Formula  Case  Functional  Remark  Initial-state contribution to the O 1s binding energy shift from the average over O atoms in the defect-free film [eV]  Defect-induced initial-state shift in the O 1s binding energy of the same atom [eV]
low-density amorphous InGaZnO4 (5.24 g/cm³)  O atom (bonded to 1 In and 3 Zn; 3.10 Å from the defect) at an O vacancy holding two H (charge 0; as two H on metals; the missing O was bonded to 2 In and 2 Zn; nearest metals Zn at 2.1 Å, In at 2.2 Å, Zn at 2.6 Å, In at 3.2 Å and Ga at 3.4 Å)  DFT-r2SCAN  not checked against measurements; a learned potential made the glass; includes a lasting rearrangement of the glass; with the core hole its sign may differ  0.08  0.12
amorphous InGaZnO_x (In/Ga/Zn molar ratio 1/2/1)  O atom (bonded to 1 In and 2 Ga; 3.64 Å from the defect) (the lower in shift of 2 such) at interstitial H (charge -1; as a hydroxyl; nearest metals Ga at 2.5 Å, Ga at 2.6 Å, Zn at 2.6 Å, In at 2.8 Å and Ga at 2.8 Å)  DFT-r2SCAN  not checked against measurements; a learned potential made the glass; it may ionize in a larger cell; metals trap two of the electrons, and in HSE06 such forms are almost never as stable as charge +1; without the cell's charged background, about 0.2 eV higher per unit of positive charge; with the core hole its sign may differ  0.03  -0.26